Within r²SCAN, Cu₂LuLaO₄ [P3̄m1, No. 164] (remark: without LO-TO splitting) is found to have a highest-frequency Γ mode without LO–TO splitting of 728 1/cm. Zr₂BC [Amm2, No. 38] was studied in PBEsol (remark: without LO-TO splitting), where its highest-frequency Γ mode without LO–TO splitting equals 562 1/cm.